Calculated properties

formula	case	theory	nearest Ru neighbour distance from the P solute [Å]	nearest Al neighbour distance from the P solute [Å]	Voronoi volume V_V of solute P [Å3]
P substituting for Al at the Σ5 (210)[001] symmetric tilt grain boundary in RuAl with the CsCl structure	lowest-energy site, one solute atom per 1.19 nm²	r²SCAN	2.31	2.66	11.5